DFT results

Within HSE06, interstitial Ag in amorphous Hf2Si2O5N2 (mean over sites) (remark: this method failed its lab check in oxides; a learned potential made the glass) is found to have an effective correlation energy U (charge 0) of 0.00 eV.
Within HSE06, Sn on Si's site in amorphous Si3N4 (mean over sites) (remark: this method failed its lab check in oxides; a learned potential made the glass) is found to have an effective correlation energy U (charge -1) of -0.47 eV.
A substitutional P impurity at the Al site in a-Zr2Al2O7 (site average) was studied in HSE06 (remark: this method failed its lab check; a learned potential made the glass; only 3 of 6 sites gave a value), where its effective correlation energy U (charge +1) equals -1.63 eV and its effective correlation energy U (charge 0) equals 1.73 eV.
A substitutional Br impurity at the O site in a-TiO2 (site average) was studied in HSE06 (remark: this method failed its lab check; a learned potential made the glass; only 2 of 6 sites gave a value), where its effective correlation energy U (charge 0) equals 0.19 eV.
A substitutional Au impurity at the Ta site in a-Ta2O5 (site average) was studied in HSE06 (remark: this method failed its lab check; a learned potential made the glass; only 2 of 6 sites gave a value), where its effective correlation energy U (charge -1) equals -0.05 eV.
B at an interstitial site in a-Y2O3 (site average) was studied in HSE06 (remark: this method failed its lab check; a learned potential made the glass; only 3 of 6 sites gave a value), where its effective correlation energy U (charge +2) equals -1.03 eV.
Ir on Al's site in amorphous Al2O3 (mean over sites) was studied in HSE06 (remark: this method failed its lab check; a learned potential made the glass), where its effective correlation energy U (charge +1) equals 1.29 eV, its effective correlation energy U (charge 0) equals 1.61 eV and its effective correlation energy U (charge -1) equals 0.57 eV.
Within HSE06, Cl at an interstitial site in a-InGaZnO4 (site average) (remark: this method failed its lab check; a learned potential made the glass) is found to have an effective correlation energy U (charge 0) of -0.68 eV.
Within HSE06, Ag at an interstitial site in a-Al2HfO5 (site average) (remark: this method failed its lab check; a learned potential made the glass) is found to have an effective correlation energy U (charge +2) of 0.57 eV, an effective correlation energy U (charge +1) of 3.86 eV and an effective correlation energy U (charge 0) of -0.79 eV.
An O monovacancy in a-HfO2 (site average) was studied in HSE06 (remark: this method failed its lab check; a learned potential made the glass), where its effective correlation energy U (charge +1) equals -0.28 eV, its effective correlation energy U (charge 0) equals 0.80 eV and its effective correlation energy U (charge -1) equals -0.01 eV.